Simulation summary

La2AlN3 [C2/c] / DFT-r2SCAN / EFG Vzz (Al) 0.83 ×10²¹ V/m² / ηQ(Al) 0.69 / absolute value of the nuclear quadrupole coupling constant of aluminum 2.95 MHz / highest Al NQR frequency 0.821 MHz
YMnW2O8 [P-1] / r2SCAN+U / magnitude of the spin contribution to the manganese magnetic moment in the presence of SOC 4.14 μB